First-principles data

At the r2SCAN+rVV10 level, NpPbCs2S4 (No. 10) shows a Vzz at the Pb nucleus of 3.88 ×10²¹ V/m² and a ηQ(Pb) of 0.16.
According to r2SCAN+rVV10, Hg2Cr2O8·H2O (No. 15) has a Vzz at the Cr nucleus of -1.18 ×10²¹ V/m², a ηQ(Cr) of 0.52, a Cr quadrupolar coupling constant CQ (absolute value) of 4.26 MHz, a highest zero-field quadrupole resonance frequency of the Cr nuclei of 2.22 MHz, a Vzz at the H nucleus of 3.78 ×10²¹ V/m² and a ηQ(H) of 0.12.